Crystal	System	Theory	Remark	Bulk-based ionization potential (IP) of the surface with higher E$_{vac}$ [eV]	Depth of the bulk valence band maximum below the lower of the two surface vacuum levels [eV]
a free-standing (101) film of 3 cation layers cut from tetragonal (P42/nmc) Hf0.5Zr0.5O2	indexed on a 3.6 × 3.6 × 5.2 Å cell, Hf and Zr in alternate planes, with 4 × (O replaced by 2 F) on each face per 45 Å² cell	r2SCAN+rVV10	the same calculation in HSE06 missed its lab check; it may have no barrier to the lower form; only metastable; the k-mesh can miss a band edge	10.47	10.41